Simulation summary

beta-NaFeO2-type cadmium germanium nitride
functional: r²SCAN
total magnetic moment per atom: 0.00 Bohr magnetons per atom